hexagonal AuPt2CoGe2 (space group #187) was studied in MS1 (remark: doubtful: it includes the strain energy of another functional's geometry), where its energy of formation equals 0.0 eV per atom.